{"formula": "Sn2S3Se", "sg": "P-1", "xc": "r2SCAN+D3(BJ)", "remark": "doubtful: differences from other cells or methods may come from unequal k-meshes, smearings or other settings", "hole effective mass (harmonic mean over directions) [m₀]": 1.754}
{"formula": "CaAg2Ga(10-10) surface", "sg": "R-3m", "case": "film thickness 6.5 Å", "xc": "DFT-HSE06", "remark": "doubtful: it includes the strain energy of another functional's geometry", "surface energy σ [J/m²]": 0.8}
{"formula": "MnFe2Si", "sg": "Fm-3m", "case": "Li substituting for Si, 1 in 8", "xc": "PBEsol+DMFT", "largest long-lived d-shell local moment in the paramagnetic state [μB]": 2.564, "largest instantaneous d-electron local moment [μB]": 2.942}
{"formula": "FeIr2", "sg": "P-3m1", "case": "(11-20) surface, 5.3 Å film", "xc": "DFT-PBEsol", "surface energy σ [J/m²]": 3.2}
{"formula": "RhPd", "case": "(0001) film, about 9 Å thick ({0001} on the underlying hexagonal axes)", "xc": "DFT (LDA)", "average DOS within approximately ±0.2 eV of the Fermi level [states/eV per atom]": 1.726}
{"formula": "AgCu5(110) surface", "sg": "P4/mmm", "case": "film thickness 7.5 Å", "xc": "DFT (LDA)", "computed energy gap [eV]": 0.0}
{"formula": "Ca5Mg", "sg": "P-6m2", "xc": "DFT-HSE06", "remark": "doubtful: it includes the strain energy of another functional's geometry", "formation enthalpy [eV per atom]": 0.0}
{"formula": "ordered In0.125Ga0.5Al0.375N", "sg": "Cm", "case": "neutral Al_Ga (site 4 of 4), 32-atom supercell", "xc": "DFT-HSE06", "computed largest Eg near the Fermi energy [eV]": 3.233, "computed ε(lowest unoccupied) − ε(highest occupied) [eV]": 3.233}
{"formula": "Cs2SnBr4I2(100) surface", "sg": "I4/mmm", "case": "film thickness 15.9 Å", "xc": "DFT-r2SCAN", "ionization potential (IP) [eV]": 6.6}
{"formula": "V2MnBr6", "sg": "C2/m", "case": "neutral Vac_Br (next to 3 V), 27-atom supercell", "xc": "r2SCAN+rVV10", "remark": "not the ground state", "computed largest Eg near the Fermi energy [eV]": 1.248, "computed ε(lowest unoccupied) − ε(highest occupied) [eV]": 1.248}
{"formula": "ZrSHCl", "sg": "R3m", "xc": "HSE06+D3(BJ)", "computed largest Eg near the Fermi energy [eV]": 3.013, "computed ε(lowest unoccupied) − ε(highest occupied) [eV]": 3.013}
{"formula": "kieserite-type H2MnSeO5", "case": "neutral Mn_Se, vs. pure elements, 36 atoms/cell", "xc": "DFT-PBEsol", "remark": "not the ground state", "defect formation energy [eV]": -2.9}